Ba2AlNbO6 (Pmc21)
functional: HSE06
calculated electronic band gap: 4.86 eV